Simulation summary

With MACE-MPA-0+D3(BJ) (machine-learned potential), we obtain for tetragonal AsBa₂BiCa₂S (I4mm, No. 107) a lowest zone-center optical phonon frequency (negative if imaginary) of 37.17 cm⁻¹.